Q: What does DFT (PBEsol) give for the (0001) surface of Mn3Sn (P63/mmc) (8.5 Å film)?
A: The electronic DOS in a window of about ±0.2 eV centered on the Fermi energy is 1.130 states/eV per atom, the spin polarisation of the electronic states near the Fermi level is -3.87 % and the largest single-site spin moment (m_max) is 2.619 μB.

Task: estimate the DFT (PBE) result for the (11-20) surface of VNbN2 (P3m1) (9.3 Å film).
Answer: electronic DOS in a window of about ±0.2 eV centered on the Fermi energy 0.756 states/eV per atom

Q: What does vdW-DF2 give for L10 NiZn(110) (P4/mmm, #123) (film 3.8 angstroms in thickness) (remark: doubtful)?
A: The electronic DOS in a window of about ±0.2 eV centered on the Fermi energy is 0.508 states/eV per atom.

Q: What does DFT-LDA give for a sheet of Pt1 Se1 Te1 (P3m1, #156) (3L)?
A: The electronic DOS in a window of about ±0.2 eV centered on the Fermi energy is 0.302 states/eV per atom.

Task: estimate the DFT-LDA result for the (010) surface of LiMg2Sn (Cm) (9.7 Å film).
Answer: electronic DOS in a window of about ±0.2 eV centered on the Fermi energy 0.363 states/eV per atom

Q: What does r2SCAN meta-GGA give for tetragonal LaC₂(001) (I4/mmm, #139) (film 6.5 angstroms in thickness)?
A: The electronic DOS in a window of about ±0.2 eV centered on the Fermi energy is 0.309 states/eV per atom.

Task: estimate the DFT (PBE) result for Sn1 Ti3 (Cmcm, #63).
Answer: electronic DOS in a window of about ±0.2 eV centered on the Fermi energy 0.989 states/eV per atom

Task: estimate the r2SCAN meta-GGA result for a (111) film of In (around 8 angstroms thick, outermost indium swapped out for titanium) (remark: doubtful).
Answer: electronic DOS in a window of about ±0.2 eV centered on the Fermi energy 0.758 states/eV per atom

Q: What does DFT (PBE) give for Pd (Fm3̄m, #225)?
A: The electronic DOS in a window of about ±0.2 eV centered on the Fermi energy is 2.223 states/eV per atom and the Fermi-surface average of vF is 2.763 10⁵ m/s.

Task: estimate the rev-vdW-DF2 result for a (001) film of VPt2 (about 13 Å thick).
Answer: electronic DOS in a window of about ±0.2 eV centered on the Fermi energy 1.163 states/eV per atom

Q: What does optB88-vdW+U give for O2 Pr2 Se1 (P3̄m1, #164)?
A: The electronic DOS in a window of about ±0.2 eV centered on the Fermi energy is 1.656 states/eV per atom, the spin polarisation of the electronic states near the Fermi level is 100 % and the largest single-site spin moment (m_max) is 1.926 μB.

Task: estimate the DFT (PBEsol) result for C2 N3 Ti5(100) (C2/m, #12) (film 10.1 angstroms in thickness) (remark: doubtful: the k-mesh, or the interpolation on it, may be too coarse).
Answer: electronic DOS in a window of about ±0.2 eV centered on the Fermi energy 0.333 states/eV per atom

Task: estimate the DFT (PBE) result for the (100) surface of TiCoSi (Pnma) (6.1 Å film).
Answer: electronic DOS in a window of about ±0.2 eV centered on the Fermi energy 0.934 states/eV per atom

Task: estimate the DFT (PBE) result for a (101) film of Ni1 Ru1 (approximately 8 Å thick, {111} in cubic notation, with aluminum replacing the outermost nickel).
Answer: electronic DOS in a window of about ±0.2 eV centered on the Fermi energy 1.227 states/eV per atom

Q: What does DFT (PBEsol) give for B1 Be1 Zr1(112̄0) (P6̄m2, #187) (film 6.8 angstroms in thickness)?
A: The electronic DOS in a window of about ±0.2 eV centered on the Fermi energy is 0.636 states/eV per atom.

Q: What does DFT (PBE) give for the (11-20) surface of GeSnC2 (R3m) (3.4 Å film)?
A: The electronic DOS in a window of about ±0.2 eV centered on the Fermi energy is 0.404 states/eV per atom.